{"compound": "amorphous indium gallium zinc oxide with an atomic ratio of In:Ga:Zn = 3:2:1", "system": "O atom (bonded to 1 In and 2 Ga; 2.70 Å from the defect) at an O vacancy with two H 2.1 and 4.1 Å away (charge +2; as one H on metal and a hydroxyl; the missing O was bonded to 1 In and 2 Ga; the metals nearest to the vacant site are Ga at 2.4 Å, In at 2.5 Å, Ga at 2.6 Å, In at 3.2 Å and In at 3.3 Å)", "method": "HSE06 on r²SCAN geometries", "remark": "such values missed their lab check; a learned potential made the glass; the sign means little, as η is near 1", "¹⁷O quadrupole coupling constant (C_Q) [MHz]": 4.31}
{"compound": "Si", "system": "Bi-Zn pair (Bi_Si–Zn_Si), charge 0, spin 1/2, about Cs symmetry, nucleus: Zn with 3 Si at 2.33 to 2.44 Å and 1 Bi at 2.66 Å, part of the defect, 2.44 Å from the atom with the most spin", "method": "DD-PBE0 on HSE06 geometries", "remark": "probably depends on the cell's size; the isotropic part lacks core polarization", "isotropic part of the zinc-67 hyperfine coupling [MHz]": -14.1, "⁶⁷Zn dipolar hyperfine coupling T (A∥ = a_iso + 2T) [MHz]": 8.65}
{"compound": "beta-Si3N4", "space_group": "P63/m", "system": "vacancy of N next to interstitial H, on the N site with 3 Si neighbours at a mean 1.74 Å, net spin 1 μB at charge -1 and 0 μB at charge -2, in a metastable form at charge -2", "method": "HISS", "remark": "one charge is never the lowest (negative U); such barriers missed their lab check, and real ones can be far lower", "electron capture barrier E_b (classical, CCD, initial charge state q = -1) [eV]": 0.15, "Marcus activation energy for electron capture by the defect in charge state -1 [eV]": 0.14, "Marcus hole-capture barrier, q = -2 [eV]": 2.46}
{"compound": "AlN", "system": "Ca-H pair (Ca_Al–H_i), total magnetization (μB): 1 for q = -1, 0 for q = -2", "method": "HSE06 hybrid DFT", "remark": "one charge is never the lowest (negative U); the pair isn't bound at some charges; from an extrapolated curve; such barriers missed their lab check, and real ones can be far lower", "classical hole capture barrier at charge -2 from the configuration coordinate diagram [eV]": 1.12}